Simulation summary

Calculations on holes in fergusonite PrNbO$_4$ with r²SCAN + spin-orbit coupling yield a 900 K Seebeck coefficient when doped to 1e+18 carriers per cubic centimeter of 824 μV K⁻¹, a 900 K Seebeck coefficient when doped to 1e+19 carriers per cubic centimeter of 626 μV K⁻¹, a 900 K Seebeck coefficient when doped to 1e+20 carriers per cubic centimeter of 428 μV K⁻¹ and a 900 K Seebeck coefficient when doped to 1e+21 carriers per cubic centimeter of 235 μV K⁻¹.
With HSE06 + spin-orbit coupling, we obtain for holes in matlockite-type BiOBr a 900 K Seebeck coefficient when doped to 1e+18 carriers per cubic centimeter of 816 μV K⁻¹, a 900 K Seebeck coefficient when doped to 1e+19 carriers per cubic centimeter of 617 μV K⁻¹, a 900 K Seebeck coefficient when doped to 1e+20 carriers per cubic centimeter of 420 μV K⁻¹ and a 900 K Seebeck coefficient when doped to 1e+21 carriers per cubic centimeter of 227 μV K⁻¹.
With HSE06 + spin-orbit coupling, we obtain for electrons in tetragonal AgZn$_2$GaS$_4$ [I$\bar{4}$2m, #121] a 900 K Seebeck coefficient when doped to 1e+18 carriers per cubic centimeter of -432 μV K⁻¹, a 900 K Seebeck coefficient when doped to 1e+19 carriers per cubic centimeter of -240 μV K⁻¹ and a 900 K Seebeck coefficient when doped to 1e+20 carriers per cubic centimeter of -88 μV K⁻¹.
Calculations on electrons in orthorhombic Cu$_2$HgSnSe$_2$S$_2$ [Fmm2, #42] with r²SCAN + spin-orbit coupling (remark: The undoped crystal's own electrons and holes change the coefficient by 10 μV/K or more up to 10¹⁸ per cm³ at 300 K, up to 10¹⁹ at 600 K and up to 10¹⁹ at 900 K, and the second set's often at heavier doping and lower temperature too. Those values hang on the gap, and on giving electrons and holes the same relaxation time. r2SCAN usually makes a gap too narrow. HSE06 gives these bands a gap of 0.54 eV) yield a 900 K Seebeck coefficient when doped to 1e+18 carriers per cubic centimeter of -66 μV K⁻¹, a 900 K Seebeck coefficient when doped to 1e+19 carriers per cubic centimeter of -86 μV K⁻¹ and a 900 K Seebeck coefficient when doped to 1e+20 carriers per cubic centimeter of -124 μV K⁻¹.
With HSE06 + spin-orbit coupling, we obtain for holes in tetragonal Sn$_3$O$_4$ [P4$_2$/mbc, #135] a 900 K Seebeck coefficient when doped to 1e+18 carriers per cubic centimeter of 752 μV K⁻¹, a 900 K Seebeck coefficient when doped to 1e+19 carriers per cubic centimeter of 554 μV K⁻¹, a 900 K Seebeck coefficient when doped to 1e+20 carriers per cubic centimeter of 356 μV K⁻¹ and a 900 K Seebeck coefficient when doped to 1e+21 carriers per cubic centimeter of 160 μV K⁻¹.
With HSE06 + spin-orbit coupling, we obtain for holes in Sr$_5$(AsO$_4$)$_3$F apatite (remark: The holes are so heavy that they may hop rather than move in bands, which the calculation assumes) a 900 K Seebeck coefficient when doped to 1e+18 carriers per cubic centimeter of 847 μV K⁻¹, a 900 K Seebeck coefficient when doped to 1e+19 carriers per cubic centimeter of 649 μV K⁻¹, a 900 K Seebeck coefficient when doped to 1e+20 carriers per cubic centimeter of 451 μV K⁻¹ and a 900 K Seebeck coefficient when doped to 1e+21 carriers per cubic centimeter of 253 μV K⁻¹.
With r²SCAN + spin-orbit coupling, we obtain for holes in tetragonal Zn$_2$TeS [P$\bar{4}$m2, #115] a 900 K Seebeck coefficient when doped to 1e+18 carriers per cubic centimeter of 632 μV K⁻¹, a 900 K Seebeck coefficient when doped to 1e+19 carriers per cubic centimeter of 438 μV K⁻¹, a 900 K Seebeck coefficient when doped to 1e+20 carriers per cubic centimeter of 267 μV K⁻¹ and a 900 K Seebeck coefficient when doped to 1e+21 carriers per cubic centimeter of 148 μV K⁻¹.
Calculations on holes in Ba2CaTeO6 [Fm-3m] with HSE06 + spin-orbit coupling yield a 900 K Seebeck coefficient when doped to 1e+18 carriers per cubic centimeter of 854 μV K⁻¹, a 900 K Seebeck coefficient when doped to 1e+19 carriers per cubic centimeter of 656 μV K⁻¹, a 900 K Seebeck coefficient when doped to 1e+20 carriers per cubic centimeter of 457 μV K⁻¹ and a 900 K Seebeck coefficient when doped to 1e+21 carriers per cubic centimeter of 259 μV K⁻¹.
Calculations on holes in orthorhombic CrO$_3$ [Ama2, #40] with HSE06 + spin-orbit coupling yield a 900 K Seebeck coefficient when doped to 1e+18 carriers per cubic centimeter of 839 μV K⁻¹, a 900 K Seebeck coefficient when doped to 1e+19 carriers per cubic centimeter of 641 μV K⁻¹, a 900 K Seebeck coefficient when doped to 1e+20 carriers per cubic centimeter of 443 μV K⁻¹ and a 900 K Seebeck coefficient when doped to 1e+21 carriers per cubic centimeter of 246 μV K⁻¹.
Calculations on electrons in TlAlSiO4 [Pnma] with r²SCAN + spin-orbit coupling yield a 900 K Seebeck coefficient when doped to 1e+18 carriers per cubic centimeter of -565 μV K⁻¹, a 900 K Seebeck coefficient when doped to 1e+19 carriers per cubic centimeter of -368 μV K⁻¹ and a 900 K Seebeck coefficient when doped to 1e+20 carriers per cubic centimeter of -182 μV K⁻¹.
Calculations on holes in galena (PbS) with r²SCAN + spin-orbit coupling (remark: The undoped crystal's own electrons and holes change the coefficient by 10 μV/K or more up to 10¹⁸ per cm³ at 300 K, up to 10¹⁹ at 600 K and up to 10¹⁹ at 900 K, and the second set's often at heavier doping and lower temperature too. Those values hang on the gap, and on giving electrons and holes the same relaxation time. r2SCAN usually makes a gap too narrow. HSE06 gives these bands a gap of 0.29 eV) yield a 900 K Seebeck coefficient when doped to 1e+18 carriers per cubic centimeter of 16 μV K⁻¹, a 900 K Seebeck coefficient when doped to 1e+19 carriers per cubic centimeter of 120 μV K⁻¹, a 900 K Seebeck coefficient when doped to 1e+20 carriers per cubic centimeter of 173 μV K⁻¹ and a 900 K Seebeck coefficient when doped to 1e+21 carriers per cubic centimeter of 113 μV K⁻¹.
Calculations on electrons in trigonal W$_3$MoTe$_6$Se$_2$ [P3m1, #156] with r²SCAN + spin-orbit coupling (remark: The undoped crystal's own electrons and holes change the coefficient by 10 μV/K or more up to 10¹⁸ per cm³ at 300 K, up to 10¹⁹ at 600 K and up to 10²⁰ at 900 K, and the second set's often at heavier doping and lower temperature too. Those values hang on the gap, and on giving electrons and holes the same relaxation time. r2SCAN usually makes a gap too narrow. HSE06 gives these bands a gap of 0.30 eV) yield a 900 K Seebeck coefficient when doped to 1e+18 carriers per cubic centimeter of -53 μV K⁻¹, a 900 K Seebeck coefficient when doped to 1e+19 carriers per cubic centimeter of -75 μV K⁻¹ and a 900 K Seebeck coefficient when doped to 1e+20 carriers per cubic centimeter of -126 μV K⁻¹.
With r²SCAN + spin-orbit coupling, we obtain for holes in monoclinic NaSH [P2$_1$/m, #11] a 900 K Seebeck coefficient when doped to 1e+18 carriers per cubic centimeter of 823 μV K⁻¹, a 900 K Seebeck coefficient when doped to 1e+19 carriers per cubic centimeter of 625 μV K⁻¹, a 900 K Seebeck coefficient when doped to 1e+20 carriers per cubic centimeter of 427 μV K⁻¹ and a 900 K Seebeck coefficient when doped to 1e+21 carriers per cubic centimeter of 232 μV K⁻¹.
With r²SCAN + spin-orbit coupling, we obtain for electrons in rhombohedral Sr$_3$Nb$_2$O$_8$ [R$\bar{3}$m, #166] a 900 K Seebeck coefficient when doped to 1e+18 carriers per cubic centimeter of -548 μV K⁻¹, a 900 K Seebeck coefficient when doped to 1e+19 carriers per cubic centimeter of -352 μV K⁻¹, a 900 K Seebeck coefficient when doped to 1e+20 carriers per cubic centimeter of -175 μV K⁻¹ and a 900 K Seebeck coefficient when doped to 1e+21 carriers per cubic centimeter of -95 μV K⁻¹.
With r²SCAN + spin-orbit coupling, we obtain for holes in tetragonal Al$_2$TeO$_6$ [P4$_2$/mnm, #136] a 900 K Seebeck coefficient when doped to 1e+18 carriers per cubic centimeter of 680 μV K⁻¹, a 900 K Seebeck coefficient when doped to 1e+19 carriers per cubic centimeter of 482 μV K⁻¹, a 900 K Seebeck coefficient when doped to 1e+20 carriers per cubic centimeter of 287 μV K⁻¹ and a 900 K Seebeck coefficient when doped to 1e+21 carriers per cubic centimeter of 118 μV K⁻¹.
Calculations on holes in melilite-type Sr$_2$MgSi$_2$O$_7$ with HSE06 + spin-orbit coupling yield a 900 K Seebeck coefficient when doped to 1e+18 carriers per cubic centimeter of 850 μV K⁻¹, a 900 K Seebeck coefficient when doped to 1e+19 carriers per cubic centimeter of 651 μV K⁻¹, a 900 K Seebeck coefficient when doped to 1e+20 carriers per cubic centimeter of 453 μV K⁻¹ and a 900 K Seebeck coefficient when doped to 1e+21 carriers per cubic centimeter of 254 μV K⁻¹.
With r²SCAN + spin-orbit coupling, we obtain for electrons in tetragonal Hg$_4$TeSe$_2$S [I$\bar{4}$2m, #121] (remark: The undoped crystal's own electrons and holes change the coefficient by 10 μV/K or more up to 10¹⁸ per cm³ at 300 K, up to 10¹⁹ at 600 K and up to 10¹⁹ at 900 K, and the second set's often at heavier doping and lower temperature too. Those values hang on the gap, and on giving electrons and holes the same relaxation time. r2SCAN usually makes a gap too narrow. HSE06 gives these bands a gap of 0.03 eV) a 900 K Seebeck coefficient when doped to 1e+18 carriers per cubic centimeter of -47 μV K⁻¹, a 900 K Seebeck coefficient when doped to 1e+19 carriers per cubic centimeter of -66 μV K⁻¹ and a 900 K Seebeck coefficient when doped to 1e+20 carriers per cubic centimeter of -67 μV K⁻¹.
Calculations on holes in hexagonal BaAl(BO$_3$)F$_2$ [P6$_3$/m, #176] with r²SCAN + spin-orbit coupling (remark: The holes are so heavy that they may hop rather than move in bands, which the calculation assumes) yield a 900 K Seebeck coefficient when doped to 1e+18 carriers per cubic centimeter of 874 μV K⁻¹, a 900 K Seebeck coefficient when doped to 1e+19 carriers per cubic centimeter of 676 μV K⁻¹, a 900 K Seebeck coefficient when doped to 1e+20 carriers per cubic centimeter of 477 μV K⁻¹ and a 900 K Seebeck coefficient when doped to 1e+21 carriers per cubic centimeter of 278 μV K⁻¹.
Calculations on electrons in Cu2ZnSiTeS3 [Cm] with r²SCAN + spin-orbit coupling yield a 900 K Seebeck coefficient when doped to 1e+18 carriers per cubic centimeter of -547 μV K⁻¹, a 900 K Seebeck coefficient when doped to 1e+19 carriers per cubic centimeter of -357 μV K⁻¹, a 900 K Seebeck coefficient when doped to 1e+20 carriers per cubic centimeter of -193 μV K⁻¹ and a 900 K Seebeck coefficient when doped to 1e+21 carriers per cubic centimeter of -95 μV K⁻¹.
Calculations on electrons in tetragonal Pt$_5$GaP [P4/mmm, #123] with HSE06 + spin-orbit coupling yield a 900 K Seebeck coefficient when doped to 1e+18 carriers per cubic centimeter of 2 μV K⁻¹, a 900 K Seebeck coefficient when doped to 1e+19 carriers per cubic centimeter of 2 μV K⁻¹, a 900 K Seebeck coefficient when doped to 1e+20 carriers per cubic centimeter of 1 μV K⁻¹ and a 900 K Seebeck coefficient when doped to 1e+21 carriers per cubic centimeter of -12 μV K⁻¹.
With HSE06 + spin-orbit coupling, we obtain for electrons in rhombohedral BaMg(CO$_3$)$_2$ [R$\bar{3}$c, #167] a 900 K Seebeck coefficient when doped to 1e+18 carriers per cubic centimeter of -671 μV K⁻¹, a 900 K Seebeck coefficient when doped to 1e+19 carriers per cubic centimeter of -474 μV K⁻¹, a 900 K Seebeck coefficient when doped to 1e+20 carriers per cubic centimeter of -281 μV K⁻¹ and a 900 K Seebeck coefficient when doped to 1e+21 carriers per cubic centimeter of -115 μV K⁻¹.
Calculations on electrons in SC16 GaAs [Pa$\bar{3}$, #205] with r²SCAN + spin-orbit coupling (remark: The undoped crystal's own electrons and holes change the coefficient by 10 μV/K or more up to 10¹⁸ per cm³ at 300 K, up to 10¹⁹ at 600 K and up to 10¹⁹ at 900 K, and the second set's often at heavier doping and lower temperature too. Those values hang on the gap, and on giving electrons and holes the same relaxation time. r2SCAN can close a real gap) yield a 900 K Seebeck coefficient when doped to 1e+18 carriers per cubic centimeter of -105 μV K⁻¹, a 900 K Seebeck coefficient when doped to 1e+19 carriers per cubic centimeter of -142 μV K⁻¹ and a 900 K Seebeck coefficient when doped to 1e+20 carriers per cubic centimeter of -168 μV K⁻¹.
Calculations on electrons in rhombohedral CaLaBiTe [R3m, #160] with r²SCAN + spin-orbit coupling (remark: The undoped crystal's own electrons and holes change the coefficient by 10 μV/K or more up to 10¹⁸ per cm³ at 300 K, up to 10¹⁹ at 600 K and up to 10²⁰ at 900 K, and the second set's often at heavier doping and lower temperature too. Those values hang on the gap, and on giving electrons and holes the same relaxation time. r2SCAN usually makes a gap too narrow. HSE06 gives these bands a gap of 0.14 eV) yield a 900 K Seebeck coefficient when doped to 1e+18 carriers per cubic centimeter of -102 μV K⁻¹, a 900 K Seebeck coefficient when doped to 1e+19 carriers per cubic centimeter of -127 μV K⁻¹, a 900 K Seebeck coefficient when doped to 1e+20 carriers per cubic centimeter of -196 μV K⁻¹ and a 900 K Seebeck coefficient when doped to 1e+21 carriers per cubic centimeter of -82 μV K⁻¹.
With HSE06 + spin-orbit coupling, we obtain for electrons in cubic Sc$_3$PbB [Pm$\bar{3}$m, #221] a 900 K Seebeck coefficient when doped to 1e+18 carriers per cubic centimeter of 36 μV K⁻¹, a 900 K Seebeck coefficient when doped to 1e+19 carriers per cubic centimeter of 35 μV K⁻¹, a 900 K Seebeck coefficient when doped to 1e+20 carriers per cubic centimeter of 27 μV K⁻¹ and a 900 K Seebeck coefficient when doped to 1e+21 carriers per cubic centimeter of -42 μV K⁻¹.
Calculations on electrons in orthorhombic Ca$_3$VN$_3$ [Cmcm, #63] with HSE06 + spin-orbit coupling yield a 900 K Seebeck coefficient when doped to 1e+18 carriers per cubic centimeter of -783 μV K⁻¹, a 900 K Seebeck coefficient when doped to 1e+19 carriers per cubic centimeter of -584 μV K⁻¹, a 900 K Seebeck coefficient when doped to 1e+20 carriers per cubic centimeter of -386 μV K⁻¹ and a 900 K Seebeck coefficient when doped to 1e+21 carriers per cubic centimeter of -190 μV K⁻¹.
With HSE06 + spin-orbit coupling, we obtain for holes in chalcopyrite-type ZnGeP$_2$ a 900 K Seebeck coefficient when doped to 1e+18 carriers per cubic centimeter of 670 μV K⁻¹, a 900 K Seebeck coefficient when doped to 1e+19 carriers per cubic centimeter of 472 μV K⁻¹, a 900 K Seebeck coefficient when doped to 1e+20 carriers per cubic centimeter of 280 μV K⁻¹ and a 900 K Seebeck coefficient when doped to 1e+21 carriers per cubic centimeter of 115 μV K⁻¹.
With r²SCAN + spin-orbit coupling, we obtain for holes in tetragonal Cu$_2$MgSiS$_4$ [I$\bar{4}$2m, #121] a 900 K Seebeck coefficient when doped to 1e+18 carriers per cubic centimeter of 808 μV K⁻¹, a 900 K Seebeck coefficient when doped to 1e+19 carriers per cubic centimeter of 610 μV K⁻¹, a 900 K Seebeck coefficient when doped to 1e+20 carriers per cubic centimeter of 413 μV K⁻¹ and a 900 K Seebeck coefficient when doped to 1e+21 carriers per cubic centimeter of 228 μV K⁻¹.
With HSE06 + spin-orbit coupling, we obtain for holes in α-NaVO$_3$ (remark: The holes are so heavy that they may hop rather than move in bands, which the calculation assumes) a 900 K Seebeck coefficient when doped to 1e+18 carriers per cubic centimeter of 868 μV K⁻¹, a 900 K Seebeck coefficient when doped to 1e+19 carriers per cubic centimeter of 669 μV K⁻¹, a 900 K Seebeck coefficient when doped to 1e+20 carriers per cubic centimeter of 471 μV K⁻¹ and a 900 K Seebeck coefficient when doped to 1e+21 carriers per cubic centimeter of 274 μV K⁻¹.
Calculations on holes in tetragonal Sr$_3$CaSe$_4$ [P4/mmm, #123] with r²SCAN + spin-orbit coupling yield a 900 K Seebeck coefficient when doped to 1e+18 carriers per cubic centimeter of 654 μV K⁻¹, a 900 K Seebeck coefficient when doped to 1e+19 carriers per cubic centimeter of 456 μV K⁻¹, a 900 K Seebeck coefficient when doped to 1e+20 carriers per cubic centimeter of 264 μV K⁻¹ and a 900 K Seebeck coefficient when doped to 1e+21 carriers per cubic centimeter of 113 μV K⁻¹.
Calculations on electrons in monoclinic AgZnGaSe$_3$ [Cm, #8] with r²SCAN + spin-orbit coupling (remark: The undoped crystal's own electrons and holes change the coefficient by 10 μV/K or more up to 10¹⁸ per cm³ at 900 K, and the second set's often at heavier doping and lower temperature too. Those values hang on the gap, and on giving electrons and holes the same relaxation time. r2SCAN usually makes a gap too narrow. HSE06 gives these bands a gap of 1.14 eV) yield a 900 K Seebeck coefficient when doped to 1e+18 carriers per cubic centimeter of -262 μV K⁻¹, a 900 K Seebeck coefficient when doped to 1e+19 carriers per cubic centimeter of -184 μV K⁻¹ and a 900 K Seebeck coefficient when doped to 1e+20 carriers per cubic centimeter of -76 μV K⁻¹.
Calculations on electrons in CaTa2O6 [Pm-3] with r²SCAN + spin-orbit coupling yield a 900 K Seebeck coefficient when doped to 1e+18 carriers per cubic centimeter of -684 μV K⁻¹, a 900 K Seebeck coefficient when doped to 1e+19 carriers per cubic centimeter of -486 μV K⁻¹, a 900 K Seebeck coefficient when doped to 1e+20 carriers per cubic centimeter of -293 μV K⁻¹ and a 900 K Seebeck coefficient when doped to 1e+21 carriers per cubic centimeter of -131 μV K⁻¹.
Calculations on electrons in orthorhombic La$_2$ZnO$_4$ [Pnma, #62] with r²SCAN + spin-orbit coupling yield a 900 K Seebeck coefficient when doped to 1e+18 carriers per cubic centimeter of -573 μV K⁻¹, a 900 K Seebeck coefficient when doped to 1e+19 carriers per cubic centimeter of -376 μV K⁻¹, a 900 K Seebeck coefficient when doped to 1e+20 carriers per cubic centimeter of -188 μV K⁻¹ and a 900 K Seebeck coefficient when doped to 1e+21 carriers per cubic centimeter of -40 μV K⁻¹.